Computed values

ωB97X-D3(BJ) predicts that the product complex of the gas-phase protolysis HfCl3F + HCl → HfCl4 + HF (singlet) has a H–F separation for the bond created by the reaction of 0.95 Å and a MBO of the H–F bond that forms in the reaction of 0.89.
ωB97X-D3(BJ) predicts that the TS of the protolysis RhF₆(g) + CH₃CH₂OH(g) → Rh(CH₃CH₂O)F₅(g) + HF(g) (doublet path, step 2 of 2) (remark: spin-contaminated) has a H–F separation for the bond created by the reaction of 0.94 Å and a MBO of the H–F bond that forms in the reaction of 0.91.